[r²SCAN] La7Ni3 (P63mc): shear modulus = 6 GPa, Young's modulus = 17 GPa
[r²SCAN] ordered MgSn0.5Ge0.5N2 (Pmn21): shear modulus = 78 GPa, Young's modulus = 198 GPa